First-principles data

Formula	Symmetry	Case	Theory	Remark	Result
Cl transport along the coincidence interface of Cu(111) with α-Al<sub>2</sub>O<sub>3</sub>(0001), Al-terminated	-	matched at 13:4 surface cells, rotated by 13.9°, Al2O3 strained by -4.2% and -4.2%	RPBE	the same calculation in r2SCAN missed its lab check; an idealized interface; metastable, as the host can rebuild around the defect; the cell's two interfaces act on each other across the thin layer	E<sub>seg</sub> relative to the most stable bulk Cu site (negative = bound) -2.28 eV
alpha-AlF<sub>3</sub>(11-20)	-	reaction Al* + F* + HCOOH(g) → Al(HCOO)* + HF(g) at a top Al atom (originally bonded to 5 F), 1.39 nm² cell	rev-vdW-DF2//r²SCAN+rVV10	not checked against measurements	reaction energy ΔE for taking up the ligand -0.77 eV
gaseous Ga(OSiH3)	-	name: (siloxo)gallium	binary-encounter-Bethe (BEB) theory on G0W0 levels//ωB97X-D3(BJ)	this method missed its lab check	maximum total electron ionization cross section σ<sub>max</sub> 9.19 Å²
theta-Al<sub>2</sub>O<sub>3</sub>	C2/m, monoclinic	(Si<sub>Al</sub>–v<sub>O</sub>) defect complex, charge 0, at a 3-fold site of O, C1 symmetry, atom: the defect's Si, with 3 O and 1 Al as neighbours	RPBE at r²SCAN's lattice	-	Einstein frequency along the stiffest axis (all other atoms fixed) 526 cm-1
Os/Ta(110) (single adatom)	-	-	r²SCAN+rVV10	this method missed its lab check on barriers	adatom migration barrier for hopping in the most favourable direction 0.857 eV
rutile GeO<sub>2</sub>	-	v<sub>O</sub> center, net spin 1 μB at charge +1 and 0 μB at charge 0	r²SCAN	one charge is never the lowest (negative U); this method missed its lab check	(+/0) donor level above the valence band 1.58 eV; (+/0) donor level below the conduction band 0.93 eV
ZnSe	F-43m	Cu on Zn's site at the Se core of the 30° Shockley partial, Burgers vector 1/6⟨112⟩, line along ⟨110⟩, glide plane (111), lowest core structure found, one defect per 16.0 Å of line	r²SCAN	-	shortest interatomic distance to Cu at the core in charge state +1 2.35 Å; Loewdin partial charge of the copper atom at the dislocation core, for overall defect charge +1 0.69 e; distance r from the core center, most stable site, charge state +1 0.5 Å; excess Voronoi volume of its most stable site in the clean dislocation core, for charge state +1 -2.2 %
bare tetragonal SrTiO3(001), TiO2-ended	-	ordered monolayer of the alcohol C10H5F17O (R-OH → RO* + H*, R = 1H,1H,2H,2H-perfluorodecyl, H* on a surface anion), 2.2 molecules per nm², 2 per cell	optB88-vdW on rev-vdW-DF2 geometries	this kind of calculation missed its lab check; such changes were mostly too negative	vacuum level shift ΔE<sub>vac</sub> on coating, excluding band bending 0.07 eV
SiH2 adsorbed on Si-terminated Mo3Si(110) precovered with 17.7 F per nm²	-	1.35 nm² cell	RPBE//rev-vdW-DF2	the same calculation in rev-vdW-DF2 missed its lab check on clean surfaces; the surface itself rearranges; the layer rearranges into a higher form than its reference, and a lower one may exist; an adsorbed state may be short-lived	formation energy with SiH<sub>4</sub>(g) and H<sub>2</sub>(g) as reference states 1.94 eV; shift in adsorption energy vs. the clean surface (positive if weaker) 2.54 eV
Al-Ir compound Al<sub>3</sub>Ir	P6<sub>3</sub>/mmc, hexagonal	rearranged configuration of N initially on the Al site, begun on the 2b Al site	r²SCAN	the lattice has imaginary phonons in one or more functionals; a host atom left its site as it relaxed; may depend on the cell's size	relaxation volume in a 192-site supercell 4.6 Å3; shortest defect–Al distance 1.88 Å; relaxation displacement of the N defect atom away from the site where it began 1.87 Å; Bader charge of the N defect atom -2.54 e
amorphous In-Zn oxide (In:Zn = 1:1)	-	O atom (bonded to 2 In and 1 Zn; 3.41 Å from the defect) at an O vacancy with one H 2.0 Å away (charge -1; as H on metal; the missing O was bonded to 1 In and 3 Zn; the metals nearest to the vacant site are In at 1.6 Å, Zn at 1.9 Å, Zn at 2.1 Å, Zn at 2.6 Å and Zn at 3.3 Å)	LAK on r²SCAN geometries	such values missed their lab check; a learned potential made the glass; it may ionize in a larger cell; metals trap two of the electrons, and in HSE06 such forms are almost never as stable as charge +1	¹⁷O quadrupolar coupling constant C_Q 5.02 MHz
amorphous In-Ga-Zn-O (In:Ga:Zn = 1:4:1)	-	O atom (bonded to 1 In and 2 Ga; 3.16 Å from the defect) at an O vacancy (charge 0; the missing O was bonded to 1 Ga and 2 Zn; nearest metals Zn at 1.5 Å, Ga at 1.7 Å, Zn at 1.9 Å, Ga at 3.2 Å and In at 3.6 Å)	r²SCAN	such values missed their lab check; a learned potential made the glass; includes a lasting rearrangement of the glass	¹⁷O quadrupolar coupling constant C_Q 5.96 MHz; electric field gradient asymmetry parameter 0.23
rock salt PbSe	-	O<sub>Se</sub> center, with the pure elements as reservoirs	r²SCAN+rVV10 with HSE06 band edges	not checked against measurements	defect formation energy at mid-gap -0.23 eV; lowest-formation-energy charge state at midgap 0.00 e
amorphous In-Ga-Zn-O (In:Ga:Zn = 2:3:1)	-	Ga atom (with a share of the trapped electrons; neighbours O at 1.90, 1.94 and 1.96 Å; nearest metal In at 2.65 Å; 4.07 Å from the defect) at interstitial H (charge -1; as a hydroxyl; nearest metals Ga at 2.3 Å, Ga at 2.4 Å, In at 2.7 Å, In at 2.8 Å and In at 3.0 Å)	LAK ΔSCF on r²SCAN geometries	not checked against measurements; a learned potential made the glass; metals trap two of the electrons, and in HSE06 such forms are almost never as stable as charge +1; includes a lasting rearrangement of the glass; without the cell's charged background, about 0.2 eV higher per unit of positive charge	Ga 2p chemical shift in binding energy, referenced to the average of all Ga sites in the defect-free film -0.38 eV
InGaZnO<sub>4</sub> (indium gallium zinc oxide)	P2/m, monoclinic	Sb<sub>Ga</sub> center, Ga and Zn ordered in rows, charge 0, atom: O with 1 Sb at 2.02 Å, 2 Zn at 2.02 Å and 1 Ga at 2.30 Å, 2.0 Å from the defect	HSE06 ΔSCF on r²SCAN geometries	such values missed their lab check	oxygen 1s core-electron binding energy minus its value at the same site in the defect-free lattice 0.05 eV; O 1s core-level shift with respect to the site-averaged pristine bulk value 0.11 eV
C	Fd-3m, cubic	In<sub>C</sub> center, charge 0, spin 1/2, about C3v symmetry, nucleus: C with 4 C at 1.52 to 1.55 Å, 2.27 Å from the atom with the most spin, mean of 3 alike	DD-PBE0 on HSE06 geometries	-	isotropic ¹³C hyperfine coupling constant 28.0 MHz; b(¹³C) (where A∥ = a + 2b) 5.70 MHz; spin density integrated over the atom's Voronoi cell 0.042 electrons
monoclinic HfO<sub>2</sub>	P2<sub>1</sub>/c, monoclinic	(N<sub>O</sub>–Sc<sub>Hf</sub>) defect complex, in its lowest form at each charge	DD-r²SCAN	the pair may not be bound; not checked against measurements	lowest principal elastic dipole moment at charge -2 and E<sub>F</sub> = E<sub>v</sub> (positive sign: defect expands the lattice) 1.3 eV; intermediate principal value of the force dipole tensor (elastic dipole, positive for dilation of the crystal) in the -2 charge state, E<sub>F</sub> at the valence band top 3.9 eV; P<sub>1</sub> in the -2 charge state for E<sub>F</sub> = E<sub>v</sub> (elastic dipole principal values ordered P<sub>1</sub> ≥ P<sub>2</sub> ≥ P<sub>3</sub>, positive for dilatation of the crystal) 12.2 eV
α-In<sub>2</sub>Se<sub>3</sub>-type monolayer In<sub>2</sub>SeTe<sub>2</sub> (Se-In-Te-In-Te, bottom to top)	-	the polar form is the one with its fourfold metal below, in the reversed form with its fourfold metal above, on the polar form's lattice	HSE06 on r²SCAN+rVV10 geometries	not checked against measurements	calculated band gap 1.29 eV
wurtzite GaN with Zn on 12.5% of the cation sites and Ge on 12.5% of the cation sites	-	stress-free, one quasi-random Ga36Zn6Ge6N48 cell	r²SCAN+rVV10	this method missed its lab check	ε<sub>∞</sub>,⊥ 5.60; ε<sub>zz</sub>^∞ (z ∥ c) 5.80
m-ZrO<sub>2</sub>	-	Se<sub>O</sub> center, charge +1, spin 1/2, on the O site with 3 Zr at a mean 2.09 Å, about C1 symmetry, nucleus: O with 4 Zr at 2.18 to 2.28 Å, 2.85 Å from the atom with the most spin	r²SCAN on HSE06 geometries	this charge is never the stable one; in a test radical the isotropic part was over 25% off the all-electron value	a<sub>iso</sub>(¹⁷O) -27.2 MHz; anisotropic ¹⁷O hyperfine coupling constant b (A∥ = a + 2b) -9.32 MHz
cubic BAs	F-43m	Sc on B's site, net spin 1 μB at charge +1 and 0 μB at charge 0	DD-r²SCAN	it has rearranged away from the named sites; other motions may carry the capture; from an extrapolated curve; such barriers missed their lab check, and real ones can be far lower	Marcus activation energy for electron capture by the defect in charge state +1 1.08 eV
InAl<sub>3</sub>As<sub>4</sub> (indium aluminum arsenide)	P-43m, cubic	Ru<sub>Al</sub> center, an ordered alloy, with the pure elements as reservoirs	rev-vdW-DF2 with HSE06 band edges	not checked against measurements	defect formation energy at mid-gap 2.94 eV; lowest-formation-energy charge state at midgap 0.00 e
missing O atom with H added, near the boundary of amorphous HfO<sub>2</sub> on amorphous Al<sub>2</sub>O<sub>3</sub>	-	0.1 Å into the amorphous Al2O3 from interface 1	HISS	one site in one model; a metastable level in HSE06; the passivant doesn't stay bonded at the defect; the same calculation in HSE06 missed its lab check	+2/+1 trap level above the valence band edge of amorphous HfO<sub>2</sub> 2.55 eV
Ge-O bond-breaking step in wet etching of GeO<sub>2</sub> (modeled by the Ge(OH)<sub>3</sub>-OGe(OH)<sub>3</sub> cluster) by liquid water	-	no further explicit waters, etchant at 1 mol/L, direct path with no adduct	ωB97M-V/SMD//B3LYP-D4	this method missed its lab check	electronic part (gas phase) of the Gibbs activation barrier at 25 °C 52.0 kJ mol⁻¹; continuum solvation contribution to the Gibbs energy of activation at 25 °C 21.0 kJ mol⁻¹; contribution of the zero-point energy change to the free energy of activation at 25 °C 3.0 kJ mol⁻¹; thermal enthalpy contribution to the Gibbs free energy of activation at 25 °C -4.5 kJ mol⁻¹; −TΔS‡ at 25 °C 33.1 kJ mol⁻¹